ZrSHCl (R3m) by PET-OMat-S+D3(BJ) (machine-learned potential) -> formation energy per atom -1.52 eV/atom
rhombohedral AlAs5In6P2 (R3m), substitutional Si on the As site (site 5 of 5), dopant: Si, 6.67% by r2SCAN -> calculated max. energy gap near E_F 0.491 eV, calculated energy gap between occupied and unoccupied states 0.000 eV
cubic H6LaNaOs (F-43m), substitutional Mg on the Na site, on 1 of 8 sublattice sites by MACE-MPA-0 (machine-learned potential) -> ΔE_sub 0.38 eV
Sr3Cr2O8 (C2), (100) surface, 8.6 Å film by HSE06 -> maximum atom-resolved spin moment 1.607 Bohr magnetons
orthorhombic Co4Ge2Si2Ta3 (Immm) by HSE12s -> calculated band gap 0.00 eV
BaCa3Se4 (P4/mmm), (110) surface, 12.2 Å film by rev-vdW-DF2 -> valence band maximum below the vacuum level 4.53 eV
cubic CrFeGaMn (F-43m) by HSE06 -> near-Fermi-level density of states (DOS, window half-width ≈ 0.4 eV) 0.114 states/eV per atom
LaBiO2Te (I4mm), (100) surface, 8.1 Å film by HSE06 -> valence band maximum below the vacuum level 4.19 eV
ZrTa2MoS8 (Pmm2), neutral Mo-on-Ta antisite (site 2 of 2), 24-atom cell by r2SCAN -> near-Fermi-level density of states (DOS, window half-width ≈ 0.4 eV) 0.266 states/eV per atom, spin polarization P close to the Fermi level 22.12 %, total magnetic moment per cell 2.016 Bohr magnetons, maximum atom-resolved spin moment 0.350 Bohr magnetons
4Hb-tantalum disulfide, substitutional Al on the Ta site (site 1 of 2), on 1 of 12 sublattice sites by r2SCAN+D3(BJ) -> near-Fermi-level density of states (DOS, window half-width ≈ 0.4 eV) 0.474 states/eV per atom
B20 iron monosilicide, substitutional Zn on the Si site, on 1 of 16 sublattice sites by MACE-MPA-0 (machine-learned potential) -> ΔE_sub 1.92 eV
K3ScCl6 (R-3), Y substituting for Sc, 1 in 4 by HSE06 -> lattice constant a 7.760 Å, c lattice constant 18.27 Å, doped-site bond distance d_avg, averaged over the 6 nearest neighbours 2.634 Å, atomic volume change ΔΩ/Ω_0 1.854 %
Y5SiSe4 (I4/m), (100) surface, 9.0 Å film by HSE06 (remark: doubtful) -> vacuum work function 2.61 eV
monoclinic InRh2Y2 (C2/m), substitutional Sc on the Y site, on 1 of 12 sublattice sites by HSE06 -> near-Fermi-level density of states (DOS, window half-width ≈ 0.4 eV) 0.480 states/eV per atom
CrIr3 (Pm-3m), Pd substituting for Cr, 1 in 8 by PBEsol -> near-Fermi-level density of states (DOS, window half-width ≈ 0.4 eV) 0.838 states/eV per atom, spin polarization P close to the Fermi level 21.37 %, total magnetic moment per cell 6.54 Bohr magnetons, maximum atom-resolved spin moment 1.678 Bohr magnetons
hcp barium (P63/mmc), (10-10) face, film 7.5 angstroms in thickness by HSE03 -> vacuum work function 2.37 eV [observed: Ba (Im-3m): work function = 2.5 eV (value at 0 K)]
CaFe4Al8 (I4/mmm), neutral Al vacancy (10-fold site), 26-atom cell, from the pure elements by r2SCAN+rVV10 (remark: doubtful: it includes the strain energy of another functional's geometry) -> energy of formation 2.56 eV
Fe3Pt2Pd (P4/mmm) by PET-OMat-S (machine-learned potential) (remark: without LO-TO splitting) -> maximum zone-center phonon frequency (no LO-TO splitting) 282 1/cm
rhombohedral Ru2Te3 (R-3) by r2SCAN -> near-Fermi-level density of states (DOS, window half-width ≈ 0.4 eV) 0.703 states/eV per atom, elastic stiffness c11 110.3 GPa, elastic stiffness c12 81.45 GPa, elastic stiffness c13 42.84 GPa, elastic stiffness c33 109.0 GPa, elastic stiffness c44 16.43 GPa
YZr2N3 (P-3m1) by PBEsol -> near-Fermi-level density of states (DOS, window half-width ≈ 0.2 eV) 0.265 states/eV per atom, Hill-averaged shear modulus G_H 159.0 GPa, Young's modulus (Voigt–Reuss–Hill average) 389.2 GPa, elastic stiffness c11 435.7 GPa, elastic stiffness c12 120.8 GPa, elastic stiffness c13 144.6 GPa
tetragonal Ag5BrF4 (I4/m), (100) face, film 7.8 angstroms in thickness by PBEsol (remark: doubtful: the cells may differ in a second way, such as a distortion that only some of them made, so their differences needn't come from the stated change) -> valence band maximum below the vacuum level 5.52 eV
monoclinic Br3NbSe (P2/c), neutral Br vacancy (site 3 of 3), vs. pure elements, 40 atoms/cell by rVV10 -> energy of formation 2.53 eV
LiAuP2 (Cc), neutral Li-on-P antisite (5-fold site), 32-atom cell, from the pure elements by r2SCAN (remark: doubtful: it includes the strain energy of another functional's geometry) -> energy of formation 1.32 eV
tetragonal CaIr2ScTa (I-4m2) by r2SCAN -> formation energy per atom -0.69 eV/atom
monoclinic BaO8P2Si (C2/m) by TPSSh -> calculated max. energy gap near E_F 6.949 eV, calculated energy gap between occupied and unoccupied states 6.949 eV
monoclinic Al5Ni4Ru (C2/m), (100) face, film 11.8 angstroms in thickness by WC -> vacuum work function 4.13 eV
Ru2Al3 (I4/mmm), Fe substituting for Al (next to 6 Al and 8 Ru), 1 in 15 by HSE06 (remark: doubtful: it includes the strain energy of another functional's geometry) -> ΔE_sub 1.43 eV
monoclinic CuSTeY (P21/c) by HSE06 -> formation energy per atom -1.39 eV/atom
tetragonal Cu2GeTe4Zn (I-42m), substitutional Pt on the Ge site, on 1 of 4 sublattice sites by PBEsol (remark: doubtful: it includes the strain energy of another functional's geometry) -> ΔE_sub 0.66 eV
monoclinic IrS4Sn (C2/m), free-standing 2D crystal, 4-layer-thick film by r2SCAN+D3(BJ) -> near-Fermi-level density of states (DOS, window half-width ≈ 0.2 eV) 0.640 states/eV per atom
ZrGa2 (Cmmm), Hf substituting for Zr, 25% Hf by PBEsol (remark: doubtful: the k-mesh, or the interpolation on it, may be too coarse) -> near-Fermi-level density of states (DOS, window half-width ≈ 0.4 eV) 0.343 states/eV per atom
orthorhombic CrAs2 (chromium diarsenide) (Cmc21), (010) face, film 22.7 angstroms in thickness by PBEsol -> vacuum work function 4.86 eV